Calculated properties

When double perovskite Ca2AlNbO6 is calculated with r2SCAN meta-GGA (remark: of the electrons alone, at long wavelengths), the n_max − n_min is 0.0159.
We ran r2SCAN meta-GGA on euclase (BeAlSiO4(OH)) (remark: of the electrons alone, at long wavelengths) and found that its n_max − n_min is 0.0189. Experimentally, it has a size of the birefringence of 0.019 (euclase, single crystal, at 589 nm).
We ran r2SCAN meta-GGA on alpha-KNO3 (remark: of the electrons alone, at long wavelengths) and found that its n_max − n_min is 0.161. As measured, it has a size of the birefringence of 0.172 (niter, single crystal, at 589 nm).
When zircon-type ZrSiO4 is calculated with r2SCAN meta-GGA (remark: of the electrons alone, at long wavelengths), the n_max − n_min is 0.0511. When ZrSiO4 (I41/amd) is measured, the size of the birefringence is 0.059 (zircon, at 589 nm, high type).
When fergusonite SmNbO4 is calculated with r2SCAN meta-GGA (remark: of the electrons alone, at long wavelengths), the n_max − n_min is 0.108.
We ran r2SCAN meta-GGA on CaSnSiO5 [No. 15] (remark: of the electrons alone, at long wavelengths) and found that its n_max − n_min is 0.0475.
When rhombohedral B4C [R-3m] is calculated with r2SCAN meta-GGA (remark: of the electrons alone, at long wavelengths), the n_max − n_min is 0.279.
When BaSm2ZnO5 [Pnma] is calculated with r2SCAN meta-GGA (remark: of the electrons alone, at long wavelengths), the n_max − n_min is 0.0279.
We ran r2SCAN meta-GGA on Ca3Ga3TaSi2O14 [P321] (remark: of the electrons alone, at long wavelengths) and found that its n_max − n_min is 0.0672.